DFT results

Task: estimate the r2SCAN+rVV10 result for Hf₀.₅Zr₀.₅O₂ + 3.12 at.% Mg (cation basis), orthorhombic Pbca, antipolar, with 1.56% of O sites empty to balance the dopant charge (film constrained in plane to the (111) net of the polar phase, biaxially strained by -3%, own lowest-energy orientation, alloy modeled by one Zr₁₆Hf₁₅MgO₆₃ SQS).
Answer: effective coordination number of Mg 5.7, mean bond length of Mg 2.091 Å, effective coordination number of Hf 6.7, mean bond length of Hf 2.107 Å, effective coordination number of Zr 6.7 and mean bond length of Zr 2.127 Å

Q: What does r2SCAN+rVV10 give for Mg-doped monoclinic ZrO₂ (P21/c) with Mg on 3.12% of cation sites and charge-compensating vacancies on 1.56% of O sites (film constrained in plane to the (111) net of the polar phase, biaxially strained by -1%, own lowest-energy orientation, alloy modeled by one Zr₃₁MgO₆₃ SQS) (remark: the monoclinic phase is strongly distorted)?
A: The effective coordination number of Mg is 4.8, the mean bond length of Mg is 2.075 Å, the effective coordination number of Zr is 6.3, the mean bond length of Zr is 2.130 Å, the effective coordination number of O is 3.2 and the mean bond length of O is 2.132 Å.

Task: estimate the r2SCAN+rVV10 result for ZrO₂ + 9.38 at.% Mg (cation basis), orthorhombic Pbca, antipolar, with 4.69% of O sites empty to balance the dopant charge (0 GPa, Zr₂₉Mg₃O₆₁ quasirandom supercell, single configuration).
Answer: effective coordination number of Mg 5.4, mean bond length of Mg 2.107 Å, effective coordination number of Zr 6.6, mean bond length of Zr 2.139 Å, effective coordination number of O 3.4 and mean bond length of O 2.139 Å

Q: What does r2SCAN+rVV10 give for P42/nmc tetragonal HfO₂, Mg on 3.12% of cation sites, compensating O vacancies on 1.56% of O sites (film constrained in plane to the (111) net of the polar phase, biaxially strained by +2%, own lowest-energy orientation, alloy modeled by one Hf₃₁MgO₆₃ SQS) (remark: the tetragonal cell is distorted, and is tetragonal only on average)?
A: The effective coordination number of Mg is 4.7, the mean bond length of Mg is 2.076 Å, the effective coordination number of Hf is 6.5, the mean bond length of Hf is 2.128 Å, the effective coordination number of O is 3.3 and the mean bond length of O is 2.128 Å.